{"formula": "MoIr5Al4", "sg": "P4/mmm", "xc": "r2SCAN meta-GGA", "DOS within ~0.2 eV of EF [states/eV per atom]": 0.262}